DFT results

## alpha-gallium nitride, iron substitutional on gallium paired with a nitrogen vacancy defect (FeGa–VN), charge 0, spin 2, about Cs symmetry, nucleus: Ga with 3 N at 1.94 Å, 3.08 Å from the atom with the most spin
DD-PBE0 on HSE06 geometries results
remark: the isotropic part lacks core polarization
gallium-69 contact hyperfine constant: 12.1 MHz
anisotropic part (A∥ − a_iso)/2 of the ⁶⁹Ga hyperfine interaction: 1.12 MHz